Calculated properties

Compound & Symmetry & Case & Functional & Result & lab value \\
\hline
Y8Ta8Pt48O & I4mm, #107 & spin-unpolarized & r²SCAN & mass density 17.95 g cm⁻³; atomisation energy per atom 6.56 eV per atom; electronic DOS g(EF) 0.13 per eV per atom & - \\
Sm2MnTiO6 & P2_1/c, #14 & - & r2SCAN+U & mass density 6.82 g cm⁻³; signed distance to the hull of all other phases (positive above) -10 meV/atom & - \\
Ni6SnSi & P4/mmm, #123 & - & r²SCAN & mass density 9.03 g cm⁻³; signed distance to the hull of all other phases (positive above) 15 meV/atom; atomisation energy per atom 4.75 eV per atom; electronic DOS g(EF) 0.48 per eV per atom & - \\
Sc3AlTiGe3O14 & R-3m, #166 & spin-unpolarized & r²SCAN & mass density 4.98 g cm⁻³; atomisation energy per atom 6.06 eV per atom & - \\
Th3N4 & R-3m & - & r²SCAN & mass density 10.50 g cm⁻³; signed distance to the hull of all other phases (positive above) -234 meV/atom; atomisation energy per atom 7.12 eV per atom & density = 10400 kg/m³, or 10.4 g/cm³ (hexagonal) \\
MgZnSe2 & Pmn2_1, #31 & - & r2SCAN+rVV10 & mass density 4.25 g cm⁻³; signed distance to the hull of all other phases (positive above) 25 meV/atom; atomisation energy per atom 3.35 eV per atom & - \\
CsFeF3 & C2/c & - & r2SCAN+U & mass density 5.00 g cm⁻³; signed distance to the hull of all other phases (positive above) -18 meV/atom & - \\
BaLaO & P4/nmm & - & PBEsol & mass density 4.42 g cm⁻³; signed distance to the hull of all other phases (positive above) 111 meV/atom; electronic DOS g(EF) 0.77 per eV per atom & - \\
ZnInAsTe & Pmn2_1, #31 & - & r²SCAN & mass density 5.57 g cm⁻³; signed distance to the hull of all other phases (positive above) 8 meV/atom; atomisation energy per atom 2.72 eV per atom & - \\
ThCCl & C2/m, #12 & - & r2SCAN+rVV10 & mass density 7.14 g cm⁻³; signed distance to the hull of all other phases (positive above) -74 meV/atom; atomisation energy per atom 6.61 eV per atom; electronic DOS g(EF) 0.37 per eV per atom & - \\
dysprosium orthoferrite & Pnma, #62 & - & r2SCAN+U & mass density 7.87 g cm⁻³; signed distance to the hull of all other phases (positive above) -19 meV/atom & density = 7.82 g/cm³ (perovskite, from unit-cell volume) \\
MgPt2Ga2 & Pmmn & - & r²SCAN & mass density 11.01 g cm⁻³; signed distance to the hull of all other phases (positive above) 22 meV/atom; atomisation energy per atom 4.47 eV per atom; electronic DOS g(EF) 0.32 per eV per atom & - \\
Zn2GeO4 & P4122 & - & r²SCAN & mass density 6.11 g cm⁻³; signed distance to the hull of all other phases (positive above) -29 meV/atom; atomisation energy per atom 4.35 eV per atom & Zn2GeO4 (hexagonal, R-3): density = 4.82 g/cm³ \\
Zn35MnO36 & P3m1 & - & r²SCAN & mass density 5.68 g cm⁻³; signed distance to the hull of all other phases (positive above) 2 meV/atom; atomisation energy per atom 3.82 eV per atom & - \\
TlSeS2 & P1, #1 & - & vdW-DF3-opt2 & mass density 5.18 g cm⁻³; signed distance to the hull of all other phases (positive above) 61 meV/atom & - \\
ThRu2Ge2 & I4/mmm, #139 & - & r²SCAN & mass density 10.55 g cm⁻³; signed distance to the hull of all other phases (positive above) -66 meV/atom; atomisation energy per atom 5.99 eV per atom; electronic DOS g(EF) 0.45 per eV per atom & - \\